## bare Ru(0001), reaction nPrCOOH → C4H7O2* + H* (by O-H scission; nPrCOOH = butanoic acid), 1.01 nm² cell, gas at 10 Pa
transition-state theory on rev-vdW-DF2//r2SCAN+rVV10 results
remark: this method missed its lab check on sticking probabilities; assumes that the H is carried off; with estimated vibrations
log10 of the site-normalised net rate (s⁻¹) at 150 °C, parallel reactions not considered: 4.4
log10 of the site-normalised net rate (s⁻¹) at 250 °C, parallel reactions not considered: 4.4
log10 of the site-normalised net rate (s⁻¹) at 350 °C, parallel reactions not considered: 4.3
log10 of the site-normalised net rate (s⁻¹) at 450 °C, parallel reactions not considered: 4.3